DFT results

formula, system, method, remark, adsorption energy (negative if bound) [eV], adsorption energy (against half a free H2 molecule) [eV]
atomic H adsorbed on amorphous SiO2 with 4.1 F per nm², coverage 0.69 per nm², RPBE-D3//r²SCAN+rVV10, "not checked against measurements; distant slab atoms move, so it may depend on the cell's size; one small patch, and a learned potential made the glass; the surface is metastable, as it has a lower form; a bond of the surface opens", -0.58, 1.71